Computed values

CrNi3 (P4/mmm) | PET-OMat-S (machine-learned potential) | formation energy 0.0 eV/atom
InCu (P63/mmc) | r2SCAN | formation energy 0.0 eV/atom
SrIrO<sub>3</sub> (Cmcm) | LDA (remark: doubtful: it includes the strain energy of another functional's geometry) | formation energy -2.0 eV/atom
Sr2SiGeO6 (Pmma), 2 + 2 superlattice | BEEF-vdW | formation energy -2.5 eV/atom